| compound | symmetry | case | method | result |
|---|---|---|---|---|
| IrRu₅(10-10) slab | P-62m | 8.1 Å thick film | r²SCAN | E_surf 3.65 J m-2 |
| PtHfSi | Pnma | Nb incorporated on the Hf sublattice (Nb_Hf), site fraction 1/8 | HSE06 | calculated HOMO-LUMO gap 0.000 eV |